First-principles data

PBE0-D3(BJ)//ωB97X-D3(BJ) gives the electron-induced cleavage of a free TiCl3(NH3) molecule into neutral TiCl3, the NH3⁺ fragment ion and 2 outgoing electrons (remark: not checked against measurements) a thermochemical reaction threshold ΔE(0 K) of 11.28 eV.

CCSD(T)//ωB97X-D3(BJ) predicts that the H-loss channel forming InH(OH)⁻ in DEA to gaseous InH2(OH) (remark: not checked against measurements) has a thermochemical reaction threshold ΔE(0 K) of 1.18 eV.

PBE0-D3(BJ)//ωB97X-D3(BJ) predicts that the gas-phase dissociative ionization e⁻ + MnOCl → MnCl⁺ + O + 2 e⁻ (remark: not checked against measurements) has a thermochemical reaction threshold ΔE(0 K) of 11.80 eV.

CCSD(T)//ωB97X-D3(BJ) predicts that electron attachment to an isolated AlH(NH2)2 molecule with dissociation into neutral AlH(NH2) and the NH2⁻ anion (remark: not checked against measurements) has a thermochemical reaction threshold ΔE(0 K) of 3.89 eV.

B2GP-PLYP-D3(BJ)//ωB97X-D3(BJ) predicts that the gas-phase dissociative ionization e⁻ + SiMe2Br → SiMe2 + Br⁺ + 2 e⁻ (remark: not checked against measurements) has a thermochemical reaction threshold ΔE(0 K) of 14.82 eV.

CCSD(T)//ωB97X-D3(BJ) gives the gas-phase ion-pair formation e⁻ + AgS → Ag⁺ + S⁻ + e⁻ (remark: not checked against measurements) a thermochemical reaction threshold ΔE(0 K) of 7.75 eV.

ωB97M-V//ωB97X-D3(BJ) predicts that the gas-phase dissociative electron attachment e⁻ + ZrCp(NH2) → Zr(NH2)⁻ + Cp (remark: not checked against measurements) has a thermochemical reaction threshold ΔE(0 K) of 4.02 eV.

B2GP-PLYP-D3(BJ)//ωB97X-D3(BJ) predicts that the gas-phase EI fragmentation La(SH) + e⁻ → [SH]⁺ + La + 2e⁻ (remark: not checked against measurements; spin-contaminated; an atom's spin-orbit lowering may be too small) has a thermochemical reaction threshold ΔE(0 K) of 14.20 eV.